Calculations on Pa2O2Cl5 in Cmmm with r²SCAN+rVV10 yield an E_form of -2.77 eV atom⁻¹.